Compound; Space group; Theory; Lowest optical phonon at the zone centre (negative if imaginary) [cm⁻¹]
ordered Mg₀.₈Zn₀.₂Se; I4/m; DFT (PBE); -27.50